DFT results

crystal & symmetry & method & ρ$_{calc}$ [g cm⁻³] & mean NN distance [Å] & a [Å] & unit cell dimension c [Å] & mean distance d$_{avg}$ of the 4 nearest atoms from the Sn site [Å] \\
\hline
SrFeSnBi & I4/mmm & GGA-PBEsol & 7.419 & 2.922 & 4.320 & 22.61 & 3.055 \\